ScGa2AlO6 (No. 146) by SevenNet-0 (machine-learned potential) → formation energy -2.5 eV/atom
Ba3SrTe4 (Pm-3m), +2% uniaxial strain along [110] by revPBE+D3(BJ) → calculated band gap 1.6 eV